- free-standing wz-AlN(10-10) (bulk space group P6_3mc, thickness of 5 cation layers), nothing adsorbed on either face: r2SCAN+rVV10 (remark: not checked against measurements) effective coordination number in cation layer 1 (counted from the surface, mean of both faces) 3.4, effective coordination number in cation layer 2 (counted from the surface, mean of both faces) 4.0, effective coordination number in cation layer 3 (counted from the surface, mean of both faces) 4.0
- Si(100)-(2×1) with H-Si-Si-H surface dimers (one H per dimer atom), reaction Hacac → acac* + H* (by O-H scission, opening one of the surface's Si-Si bonds; Hacac = acetylacetone (enol)), surface cell area 1.18 nm², p = 10 Pa: transition-state theory on HSE06-D3(BJ)//r2SCAN+rVV10 (remark: r2SCAN+rVV10 missed its lab check on sticking probabilities; the product can fall back, so it assumes a further step that takes 1 s; the saddle may be that of another motion; with estimated vibrations) log10 of the net rate per site in s⁻¹, ignoring competing reactions (150 °C) -12.4, log10 of the net rate per site in s⁻¹, ignoring competing reactions (250 °C) -10.2, log10 of the net rate per site in s⁻¹, ignoring competing reactions (350 °C) -10.1, log10 of the net rate per site in s⁻¹, ignoring competing reactions (450 °C) -10.6
- zinc-blende GaP (space group F-43m), interstitial Ga, charge +2, spin 1/2, about Td symmetry, nucleus: Ga with 4 P at 2.41 Å and 6 Ga at 2.87 Å, part of the defect and with the most spin: HSE06 (remark: the isotropic part lacks core polarization) principal ⁶⁹Ga hyperfine value (smallest in size) 4460 MHz, principal ⁶⁹Ga hyperfine value (middle in size) 4460 MHz, principal ⁶⁹Ga hyperfine value (largest in size) 4460 MHz
- aqueous oxidation of the Si-B bond of Si(OH)3-BH3⁻ (a cluster model of boron-doped silicon) by peracetic acid, oxidation by a one-step mechanism, 1 mol dm⁻³ etchant, 3 explicit water molecules added: PBE0-D3(BJ)/SMD//B3LYP-D4 (remark: this method missed its lab check) Gibbs energy of the reactant complex relative to the separated reactants (25 °C) 12.9 kJ/mol, Gibbs energy of the transition state relative to the separated reactants (Si-O forms, B-O forms, Si-B breaks and O-O breaks, 25 °C) 87.9 kJ/mol, Gibbs energy of the product complex relative to the separated reactants (25 °C) -477.6 kJ/mol
- RuAl (space group Pm-3m), dissolved Pt, rich limits set by the pure elements or spontaneous vacancies, ignoring other compounds: RPBE on r2SCAN geometries (remark: the same calculation in r2SCAN missed its lab check) equilibrium activation energy of diffusion by Ru vacancies, from its most stable site (Ru-rich) 3.71 eV, equilibrium activation energy of diffusion by Ru vacancies, from its most stable site (Al-rich) 2.44 eV
- zinc-blende InP (space group F-43m), vacancy of In next to interstitial H, in its lowest form at each charge: DD-r2SCAN relaxation volume (charge -2, Fermi level at the valence band top) -13.2 Å³, relaxation volume (charge -2, Fermi level at the conduction band bottom) -41.3 Å³, slope of the formation energy with tensile biaxial strain in the (001) plane (charge -2, Fermi level at the valence band top) 53 meV/%, slope of the formation energy with tensile strain under uniaxial stress along [110] (charge -2, Fermi level at the valence band top, minimum over orientations) 19 meV/%, slope of the formation energy with tensile strain under uniaxial stress along [110] (charge -2, Fermi level at the valence band top, maximum over orientations) 34 meV/%
- one Zn atom on free-standing graphene with a four-atom hole (one C and its three neighbours) whose 6 rim atoms each carry one H, where it lands, in a periodic sheet of 74 atoms: r2SCAN+rVV10 work function (on the atom's side) 4.29 eV
- amorphous Si3N4 with 4.3 NH2 and 4.3 NH per nm², H2O adsorbed on a full inhibitor layer of CF3COOH (bound by CF3COOH + NH2* → C2O2F3* + NH3; 3.4 per nm²), 1.16 nm² cell: HSE06-D3(BJ)//r2SCAN+rVV10 (remark: r2SCAN+rVV10 missed its lab check on layers' densities and losses; one patch of a glass that a learned potential made; the slab has a lower form) molecular adsorption energy (negative if bound) -0.57 eV
- rock salt MgO, Ni hopping between interstitial positions, path: the lowest for long-range travel, charge 0: PBEsol (remark: not checked against measurements) migration barrier 0.51 eV, migration volume (positive if pressure raises the barrier) -0.8 Å³, slope of the migration barrier with tensile biaxial strain in the (001) plane (minimum over orientations) -28 meV/%, slope of the migration barrier with tensile biaxial strain in the (001) plane (maximum over orientations) 89 meV/%, slope of the migration barrier with tensile strain under uniaxial stress along [110] (minimum over orientations) -35 meV/%, slope of the migration barrier with tensile strain under uniaxial stress along [110] (maximum over orientations) 67 meV/%
- α-cristobalite SiO2(101) terminated by 4.9 non-geminal single silanol groups per nm², reaction O-Mg(C5H5)* + H2O → O-Mg(OH)* + CpH (co-reactant's ligand exchange; following O-H* + MgCp2 → O-Mg(C5H5)* + CpH; the grafted Mg is bonded to one O and one OH of the surface), surface supercell of 1.63 nm²: RPBE//r2SCAN+rVV10 (remark: r2SCAN+rVV10 missed its lab check on barriers) activation barrier (from the adsorbed state) 0.46 eV, transition-state energy (relative to the separated reactants) -0.02 eV, reverse barrier (from the adsorbed products) 0.45 eV, overall barrier (largest rise from any state to a later one, desorption included) 0.46 eV
- brookite (TiO2)_8 cell with 1 O missing and 1 Zn occupying Ti positions, most stable of the configurations tested, unstressed: PBEsol (remark: the same calculation in r2SCAN+rVV10 missed its lab check; these methods wrongly put other TiO2 phases below rutile; the brookite cell's phonons weren't tested) energy relative to the rutile phase -29.2 meV per formula unit
- an isolated pair of neutral Cr and Br atoms, lowest electronic state found, spin-unrestricted: scalar-relativistic ωB97M-V (remark: unlike r2SCAN's) net number of unpaired spins (1.2 Å apart) 3, net number of unpaired spins (1.3 Å apart) 3, net number of unpaired spins (1.4 Å apart) 3, net number of unpaired spins (1.5 Å apart) 3
- gaseous Ga(PH3), name: (phosphine)gallium: ωB97X-D3(BJ) Ga-P distance 2.636 Å
- InGaZnO4 (space group P2/m), Mn on Ga's site, Ga and Zn ordered in rows, charge 0, spin 2, about Cs symmetry, nucleus: In with 6 O at 2.15 to 2.27 Å, 3.66 Å from the atom with the most spin: HSE06 quadrupole coupling eQVzz/h of ¹¹⁵In 216 MHz, field-gradient asymmetry η 0.54, net spin on the atom (in its Voronoi cell) 0.002 electrons, net s spin on the atom (in its PAW sphere) 0.001 electrons, net p spin on the atom (in its PAW sphere) 0.001 electrons
- the gas-phase dissociative ionization e⁻ + PbCl4 → PbCl3 + Cl⁺ + 2 e⁻: PBE0-D3(BJ)//ωB97X-D3(BJ) (remark: not checked against measurements) thermochemical threshold energy at 0 K 15.45 eV
- initially bare anatase TiO2(101) surface at an adsorbed HBr coverage of 1.7 nm⁻², cell area 1.16 nm²: r2SCAN+rVV10 (remark: from a provisional projection) mean H-O ICOHP (added H bonded to 1 O) -9.14 eV, mean H-O bond order ICOBI (added H bonded to 1 O) 0.75
- ZB AlN containing 12.5% magnesium and 4.17% molybdenum (cation basis), relaxed lattice parameters and positions (zero stress), one Al40Mg6Mo2N48 SQS, no configurational averaging: r2SCAN+rVV10 mean Bader charge of Al 2.49 e, mean Bader charge of Mg 1.69 e, mean Bader charge of Mo 2.25 e, mean Bader charge of N -2.38 e
- gaseous AlH2(NCO), name: dihydrido(isocyanato)aluminium: ωB97M-V without VV10//ωB97X-D3(BJ) (remark: not checked against measurements) mean static electronic polarizability 7.27 Å³
- β-ZrF4(100) surface, reaction Zr(hfac)2* + F* + Hhfac(g) → Zr(hfac)3* + HF(g) at a top Zr atom (originally bonded to 6 F), cell area 1.54 nm²: r2SCAN+rVV10 (remark: not checked against measurements; a state may be metastable; crowded by its periodic images) reaction energy of the ligand's uptake 0.18 eV
- peroxide center from intrinsic hole trapping (q = +2) in amorphous indium-gallium-zinc oxide with a metal atom ratio of 2:1:3: HSE06 (relaxed in HSE06) (remark: a learned potential made the glass; not checked against measurements, and a related check on crystals missed) standard deviation over sites at the top of the valence band of the effective correlation energy U 0.24 eV
- GaN(0001) slab with three F adatoms per four first-layer Ga atoms, surface Ga atom (bonded to F and 3 N; 1.7 Å below the surface's top heavy atom; one of 3 alike): PBEsol ΔSCF on r2SCAN+rVV10 geometries (remark: its lab check passed, but had no case like this; the slab has an unscreened polarization field; its calibration, in a metal, may not carry over) core-level Ga 2p3/2 binding energy (from the vacuum level, calibrated to one measured line) 1123.84 eV
- Ta-doped β-Ga2O3 (C2/m, 8.33% of Ga sites substituted, 3.2×10²¹ cm⁻³), periodic neutral impurity centers, 6 O in the first coordination shell, pristine r2SCAN lattice vectors, non-SOC calculation: r2SCAN (remark: not checked against measurements; dopant states pin the Fermi level, so the carrier count is an estimate) shift on doping of the lowest level into which the conduction band edge splits (majority spin) -0.010 eV, spectral weight of the lowest level into which the conduction band edge splits (majority spin) 84 %, shift on doping of the second-lowest level into which the conduction band edge splits (majority spin) 0.567 eV, spectral weight of the second-lowest level into which the conduction band edge splits (majority spin) 12 %
- antiparallel-stacked SnSe2 bilayer (interlayer sliding, AbC AcB → AbC BaC), stacking listed bottom to top, anions in uppercase: HSE06-D3(BJ) on r2SCAN+rVV10 geometries (remark: not checked against measurements) change in the electrostatic potential step (vacuum above minus below) -28.9 mV, switchable 2D polarization (half the magnitude of the change in the vertical dipole per area) 0.128 pC/m
- a-Ta2O5 with an OH site density of 4.7 sites/nm², reaction O-H* + MoO2Cl2 → O-MoO2Cl* + HCl at a full inhibitor layer of acetic acid (bound by AcOH + OH* → C2H3O2* + H2O; 3.9 per nm²), less one molecule per cell,, supercell area of 1.27 nm²: optB88-vdW//r2SCAN+rVV10 (remark: not checked against measurements; one patch of a glass that a learned potential made; other bonds change too; the slab has a lower form) reaction energy (from the separated reactants to the adsorbed products) -1.00 eV, reaction energy (from the separated reactants to the separated products) -0.63 eV
- isolated neutral B–Cr atom pair, ΔE = E_pair − ΣE_atom, lowest electronic state identified: scalar-relativistic ωB97M-V (remark: not checked against measurements) interaction energy (0.1 Å apart) 8768.3 eV, interaction energy (0.125 Å apart) 6149.5 eV, interaction energy (0.15 Å apart) 4525.5 eV, interaction energy (0.2 Å apart) 2650.2 eV, interaction energy (0.25 Å apart) 1651.1 eV, interaction energy (0.3 Å apart) 1082.0 eV
- cyclo-[C(C(CH2)(CH3))CHCHC(CH2)CHCH] on Ru(0001): r2SCAN+rVV10//rev-vdW-DF2 (remark: the same calculation in rev-vdW-DF2 missed its lab check) formation energy (against CH4(g) and H2(g)) 7.20 eV
- SiCl2CH2CHCH2 adsorbate on Ni-terminated δ-Ni2Si(100) (lattice axes b < a < c): RPBE//rev-vdW-DF2 (remark: the same calculation in rev-vdW-DF2 missed its lab check) formation energy (against CH4(g), SiH4(g), HCl(g) and H2(g)) 0.69 eV
- V_O + 2 H near the a-HfO2/a-In2O3 interface, at a depth of 1.3 Å in amorphous In2O3 from interface 1: HSE06 (remark: one site in one model; the passivant doesn't stay bonded at the defect) net spin moment (charge state +4) 0.00 μB
- surface reaction MoH* + H* → Mo* + H2* on the Si-terminated Mo3Si(110) surface: r2SCAN+rVV10//rev-vdW-DF2 (remark: this method puts whole depositions too far uphill) reaction energy (each species adsorbed separately) 0.17 eV
- a-HfO2 with an OH site density of 6.7 sites/nm², reaction O-H* + HfCp(NMe2)3 → O-Hf(C5H5)(NMe2)2* + HNMe2 (HfCp(NMe2)3 = (cyclopentadienyl)tris(dimethylamido)hafnium) at a full inhibitor layer of methanethiol (bound by MeSH + OH* → CH3S* + H2O; 3.3 per nm²), less one molecule per cell,, supercell area of 1.19 nm²: rev-vdW-DF2//r2SCAN+rVV10 (remark: not checked against measurements; a spectator ligand has slipped on or left its metal; one patch of a glass that a learned potential made) reaction energy (from the separated reactants to the adsorbed products) -1.11 eV
- 2H-MoS2 (space group P63/mmc), interstitial H, 2H polytype, at the measured lattice, charge -1, atom: S with 3 Mo at 2.39 to 2.41 Å, 4.5 Å from the defect: r2SCAN Bader charge of S (ground state) -0.65 e, change in the Bader charge of S (from the perfect crystal) -0.03 e
- zinc blende AlN with Mg on 4.17% of the cation sites and Sn on 4.17% of the cation sites, stress-free, one quasi-random Al44Mg2Sn2N48 cell: HSE06 on r2SCAN+rVV10 geometries (remark: this method missed its lab check) computed band gap (counting any defect levels) 3.54 eV